Computed values

α-Cs2MoO4 (space group Pnma) by HSE06 -> calculated energy band gap 6.17 eV
monoclinic Co7Ga3 (space group C2/m) by r²SCAN -> particle elongation (Gibbs–Wulff construction) 1.02, particle flatness (Wulff model) 1.028, mean surface energy of the equilibrium morphology 1.93 J/m2, formation energy of a 5 nm nanoparticle 0.070 eV/atom, degree of sphericity of the equilibrium crystal habit 0.93